DFT (PBEsol) run on rock-salt stannous telluride, neutral vacant Te site (Va_Te), tellurium-rich, 32 atoms/cell finished: defect formation energy = 1.99 eV
PET-OMAD-S (machine-learned potential) run on NbTa2C3 (P-3m1), neutral vacant C site (Va_C) (next to 3 Nb and 3 Ta), relative to the pure elements, supercell of 24 atoms finished: defect formation energy = 0.25 eV